Crystal  Space group  System  Theory  Electronic density of states near the Fermi level (within about 0.4 eV) [states/eV per atom]  Energy difference ΔE with respect to the unstrained lattice [meV atom⁻¹]  Applied uniaxial stress (σ > 0 for tension) [GPa]
zirconium aluminum carbide Zr$_{3}$Al$_{3}$C$_{5}$  P6$_{3}$/mmc  uniaxial [0001] strain of +3%, laterally clamped  PBEsol  0.096  11.75  10.10